Hf₆Sn₂Ge, (10-10) film, with a thickness of about 13 Å, orientation given in the ordered crystal's own axes by hybrid DFT (HSE06) => near-Fermi-level density of states (DOS, window half-width ≈ 0.2 eV) 0.460 states/eV per atom